Computed values

## Si, C–S defect pair ($\mathrm{C_{Si}}$–$\mathrm{S_{Si}}$), charge +1, spin 1/2, about C3v symmetry, nucleus: Si with 4 Si at 2.36 Å, 7.19 Å from the atom with the most spin, mean of 3 alike
HSE06 results
remark: sensitive to the k-mesh; the isotropic part lacks core polarization
²⁹Si isotropic hyperfine coupling constant: -3.51 MHz
anisotropic ²⁹Si hyperfine constant b (A∥ = a + 2b): -0.76 MHz

## quartz (SiO$_2$) in P3$_2$21, Pt interstitial, charge -1, spin 1/2, about C1 symmetry, nucleus: Si with 4 O at 1.66 to 1.86 Å and 1 Pt at 2.20 Å, 2.2 Å from the atom with the most spin
HSE06 results
remark: this charge is never the stable one; the isotropic part lacks core polarization
²⁹Si isotropic hyperfine coupling constant: -92.4 MHz
anisotropic ²⁹Si hyperfine constant b (A∥ = a + 2b): -6.39 MHz